gas-phase ion-pair formation e⁻ + Ir(OMe) → Ir⁻ + OCH3⁺ (rearranged) + e⁻ / B2GP-PLYP-D3(BJ)//ωB97X-D3(BJ) (remark: not checked against measurements) / 0 K thermochemical threshold energy 8.53 eV
Hf9Ni11 [I4/m], r2SCAN structure / HSE06 + Boltzmann transport with a constant mean free path (remark: not checked against measurements) / orbital MR (B ⊥ I, Bλ = 100 T nm, three-axis average) 4.3 % / orbital MR (B ⊥ I, Bλ = 1000 T nm, three-axis average) 120 % / orbital Δρ/ρ (B ∥ I, three-axis average, Bℓ = 100 T nm) 2.2 % / orbital Δρ/ρ (B ∥ I, three-axis average, Bℓ = 1000 T nm) 30 %
second transition state for cleavage of the Si–N bond in the SiCN cluster model Si(CH3)(OH)2-NHSiH3 by HF2⁻ in water, 3 further explicit waters, etchant at 1 mol/L, associative path; at this point: Si-N breaks / B3LYP-D4/C-PCM / d(Si–N) for the bond to the leaving group 2.421 angstrom / imaginary frequency magnitude 144 cm-1
gaseous W(NH2)3, name: triamidotungsten / ωB97X-D3(BJ) / zero-point vibrational energy (ZPVE) 2.046 eV
β-gallia [C2/m], oxygen self-interstitial, global-minimum configuration found for each charge state / hybrid DFT (HSE06) (remark: it may have changed its form; not checked against measurements) / (0/-2) charge transition level above the VBM at -2% biaxial strain in the (001) plane 3.228 eV / (0/-2) charge transition level above the VBM at +2% biaxial strain in the (001) plane 3.149 eV
polar orthorhombic (Pca21) ZrO2 with Ce on 6.25% of the cation sites, (111) film at -1% biaxial strain, one quasi-random Zr30Ce2O64 cell, uniform polarization reversal with the polar and spacer layers swapping roles / HSE06 on r2SCAN+rVV10 geometries (remark: not checked against measurements) / transition-state energy for polarization switching, relative to the initial polar state 28.3 meV per formula unit
interstitial Sb in a-SiCN:H with 39 at.% H, total charge +2, E_F halfway between the band edges, sample mean over cells with the metal at each cell's lowest-energy site / PBEsol on r2SCAN geometries (remark: not checked against measurements; the glass is a bond-switching model) / solution energy with respect to elemental bulk Sb 4.21 eV / solution energy (atomic Sb reference) 1.11 eV
(3-aminopropyl)triethoxysilane adsorbed on bare TiN(100), coverage 0.56 × 10¹⁴ cm⁻², molecular state / r2SCAN+rVV10 / d_min(O_ads-Ti_surf) 2.40 angstrom / d_min(N_ads-Ti_surf) 2.29 angstrom / maximum adsorption-induced C–O bond length change 0.042 angstrom / maximum adsorption-induced Si–O bond length change 0.034 angstrom / largest change in d(C–C) from the free to the adsorbed molecule 0.016 angstrom
gaseous CoH(CO), name: carbonylhydridocobalt / r2SCAN-D4//ωB97X-D3(BJ) (remark: not checked against measurements) / vertical IP 9.09 eV / vertical electron affinity (VEA) 1.05 eV
(0001) face of α-quartz (SiO2), originally adsorbate-free and capped by Si-O-Si bridges, with 1.4 × 10¹⁴ O atoms/cm² each replaced by 2 Cl, reaction O(surface) + 2 HCl(g) → 2 Cl(surface) + H2O(g), surface unit cell of 1.44 nm² / RPBE//r2SCAN+rVV10 (remark: not checked against measurements; a rebuilt layer, which a real surface needn't reach) / average reaction energy from zero to this coverage 0.31 eV / mean ΔE_rxn from 0.7 nm⁻² up to this coverage -0.02 eV
non-crystalline In–Ga–Zn oxide with [In]:[Ga]:[Zn] = 3:2:1, O atom (bonded to 2 In and 2 Ga at 1.98 to 2.19 Å), defect-free, melt-quenched sample 1 / HSE06 on r2SCAN geometries (remark: such values missed their lab check; a learned potential made the glass) / nuclear quadrupole coupling constant C_Q of ¹⁷O 3.43 MHz
bare Ru(0001) slab, Ta atom (bonded to 5 Cl, and to 3 Ru of the surface) of intact adsorbed TaCl5, adsorbed at a surface density of 0.99 × 10¹⁴ per cm² / PBEsol ΔSCF on r2SCAN+rVV10 geometries (remark: its lab check passed, but had no case like this; its calibration, in a metal, may not carry over; less sure for a transition metal in a compound) / Ta 4f7/2 binding energy (referenced to the Fermi level, calibrated to one measured line) 23.79 eV
low-temperature Sn2Ni3, relaxed using the r2SCAN functional, b the shortest axis and c the longest / PBEsol + Boltzmann transport with a constant relaxation time (remark: the same calculation in r2SCAN missed its lab check on Hall coefficients for a constant mean free path) / ordinary low-field Hall coefficient R_H for B ∥ a at 295 K (negative for electrons) 1.73 ×10⁻¹⁰ m³/C / normal Hall coefficient at 295 K (low field along b, negative for n-type conduction) 3.45 ×10⁻¹⁰ m³/C / ordinary Hall coefficient R_0 in the low-field limit (T = 295 K, H ∥ c, negative for electrons) -0.793 ×10⁻¹⁰ m³/C / direction-averaged ordinary low-field Hall coefficient R_H at 295 K (negative for electrons) 1.46 ×10⁻¹⁰ m³/C
C2H4* → CH2CH* + H* on Ir(111) / optB88-vdW//rev-vdW-DF2 (remark: not checked against measurements) / surface reaction energy ΔE, each adsorbate in its own cell -0.08 eV
the gas-phase reaction Si(CH3)2(N(CH3)2)2 + Si(OH)(OSiH3)3 → Si(OH)(CH3)2(N(CH3)2) + Si(OSiH3)3(N(CH3)2), second reactant: a molecular model of a lone silanol; surface modeled: silica / PBE0-D3(BJ)//ωB97X-D3(BJ) (remark: not checked against measurements) / activation enthalpy at 298 K relative to the separated reactants on the singlet surface 69.4 kJ mol⁻¹
Rh self-diffusion in the Σ5 (310)[001] symmetric tilt GB of fcc Rh / DFT-PBEsol (remark: the same calculation in r2SCAN missed its lab check) / vacancy formation energy E_v^f (Rh) 1.47 eV / rhodium self-interstitial formation energy 1.17 eV
Al2O3 (amorphous, 7.2 surface OH per nm²), surface O atom (bonded to H and 2 Al; donating an H bond to O; 3.1 Å below the adsorbate-free surface's top heavy atom) beside intact adsorbed NH, adsorbed at a surface density of 0.90 × 10¹⁴ per cm² / r2SCAN+rVV10 (remark: one small patch, and a learned potential made the glass; the surface is metastable, as it has a lower form; at best metastable, as a reacted form is lower; a bond of the surface opens) / bond length d(O-H) 1.01 angstrom / distance from O to its nearest bonded Al neighbour 1.77 angstrom / length of the longest oxygen–aluminum bond 1.80 angstrom / H-to-acceptor separation in the H bond donated to oxygen 1.60 angstrom
ferroelectric orthorhombic hafnium dioxide, fluorine-vacancy pair (F_O–V_O), global-minimum configuration found for each charge state / hybrid DFT (HSE06) (remark: not checked against measurements) / lowest principal value of the force dipole tensor at defect charge q = +1, Fermi level at the top of the valence band (positive when it dilates the crystal) -6.1 eV / second-largest principal value of the elastic dipole tensor P_ij at q = +1 with the Fermi level at the valence band edge (positive sign for expansion) -2.7 eV / highest elastic dipole principal value for the defect with charge +1, Fermi level at the top of the valence band (expansion positive) 2.6 eV
Cu(001) / Ir(001) heterojunction, both fcc, listed from the bottom up, coherent, strained by up to 3.8%, close-packed rows parallel / DFT (r2SCAN) (remark: this method missed its lab check; an idealized interface) / W_ad of the Cu/Ir interface with Cu below 4.60 J m-2
IrLaGe [I41md], r2SCAN-relaxed structure / DFT (r2SCAN) / (ρ₀λ)_a, constant mean free path 32.1 ×10⁻¹⁶ Ω m² / (ρ₀λ)_c, constant mean free path 45.2 ×10⁻¹⁶ Ω m² / ratio λ/⟨σ⟩ of mean free path to direction-averaged conductivity (constant λ) 35.5 ×10⁻¹⁶ Ω m²
IGZO (ZnInGaO4) [R3m], antimony dopant on a zinc site / DD-RSH-CAM + a hydrogenic model with r2SCAN's band mass (remark: the host's gap may be too wide) / (+/0) defect level above the top of the valence band 4.44 eV / (+/0) defect level below the bottom of the conduction band 0.03 eV
cobalt metal (Co) [P63/mmc] / RPBE on rescaled PBEsol geometries (remark: not checked against measurements) / area-normalized bulk ballistic conductance G_bal/A along [1-210] at 300 K 1.07 ×10¹⁵ S/m²
two-atom system of uncharged Mg and Sr in free space, lowest-energy state found, with respect to the isolated atoms / scalar-relativistic CCSD(T) (remark: not checked against measurements) / interaction energy at a separation of 0.25 Å 5414.3 eV / interaction energy at a separation of 0.3 Å 3534.2 eV / interaction energy at a separation of 0.35 Å 2412.9 eV / interaction energy at a separation of 0.4 Å 1720.1 eV / interaction energy at a separation of 0.45 Å 1271.8 eV / interaction energy at a separation of 0.5 Å 960.4 eV
reaction MoI4* + Si* → MoI3* + SiI* on Si-terminated hexagonal MoSi2(10-11) / harmonic transition-state theory on rev-vdW-DF2 (remark: this method missed its lab check on barriers; the surface itself rearranges; a lower path, on which other bonds change too, may exist) / log10 of the forward rate constant in s⁻¹ at 200 °C, per site at unit coverages 5.0 / log10 of the forward rate constant in s⁻¹ at 300 °C, per site at unit coverages 6.4 / log10 of the forward rate constant in s⁻¹ at 400 °C, per site at unit coverages 7.3 / log₁₀(k_−1/s⁻¹), reverse step, per site with θ = 1 for each reacting adsorbate, T = 300 °C 4.0